Calculated properties

Compound  System  Method  Remark  Mean S-Hf bond length to the surface [Å]  Mean Bader charge of the largest adsorbed fragment of a molecule [e]  Change in the surface-normal dipole moment per cell compared with the uninhibited surface, positive if its positive end is on the vacuum side [e Å]
bare amorphous HfO2  full inhibitor layer of butanethiol (bound by BuSH → C4H9S* + H*), 1.19 nm² cell, 0.8 molecules per nm²  r2SCAN+rVV10  one more molecule would fit; one patch of a glass that a learned potential made  2.49  -0.57  0.12